With r²SCAN, we obtain for YMoN3 in C2/c an electronic permittivity by r2SCAN of 7.18.